Computed values

Compound & Case & Functional & Remark & ¹⁷O quadrupole coupling C_Q (eQV_zz/h) [MHz] \\
\hline
low-density a-InGaZnO$_4$ model with ρ = 5.24 g·cm⁻³ & O atom (bonded to 2 Ga and 1 Zn; 2.52 Å from the defect) at an O vacancy holding one H (charge -1; as H on metal; the missing O was bonded to 2 In and 1 Zn; nearest metals In at 1.6 Å, In at 1.8 Å, Zn at 2.2 Å, Zn at 2.6 Å and In at 3.4 Å) & HSE06 on r²SCAN geometries & such values missed their lab check; a learned potential made the glass; metals trap two of the electrons, and in HSE06 such forms are almost never as stable as charge +1 & 5.02 \\